Computed values

Crystal & Case & Functional & Remark & Indium-115 quadrupolar coupling C_Q [MHz] & Quadrupole asymmetry parameter η \\
\hline
a-InGaZnO (In:Ga:Zn = 3:2:1) & In atom (neighbours O at 2.09, 2.12, 2.21, 2.33 and 2.45 Å; H at 1.85 Å; nearest metal Zn at 3.10 Å; 1.85 Å from the defect) at interstitial H (charge -1; as H on metal; nearest metals In at 1.9 Å, In at 1.9 Å, Zn at 2.3 Å, In at 2.7 Å and Ga at 3.3 Å) & LAK on r²SCAN geometries & such values missed their lab check, which had only other elements; a learned potential made the glass; usually not the lowest form at this charge & -298 & 0.24 \\